Crystal; Space group; Functional; Energy relative to the composition-weighted average of Cs3ClBr2 and Rb3ClBr2 in their Immm forms [meV per atom]
Cs3Rb3Cl2Br4; C2; vdW-DF2; 4.984